First-principles data

Compound & Case & Functional & Remark & ⁷¹Ga quadrupole coupling constant (C_Q) [MHz] \\
\hline
a-InGaZnO4 (cooling rate 3 K/ps) & Ga atom (bonded to 4 O; 3.87 Å from the defect) at an O vacancy holding two H (charge +2; as one H on metal and a hydroxyl; the missing O was bonded to 2 In, 1 Ga and 1 Zn; nearest metals Ga at 1.9 Å, Zn at 2.1 Å, In at 2.3 Å, In at 2.5 Å and Zn at 3.3 Å) & LAK on r²SCAN geometries & such values missed their lab check; a learned potential made the glass & -17.8 \\